Computed values

As measured, unstrained CuAlS2 (I-42d) has an electron mass of 0.12 m_e (single crystal, exciton reflectivity analysis). We ran revTPSS on CuAlS2 in R-3m (in the ScCuS2 lattice) and found that its average electron effective mass is 0.39 m₀. When OsWKO6 in P312 is calculated with SCAN (remark: doubtful), the average electron effective mass is 1.43 m₀.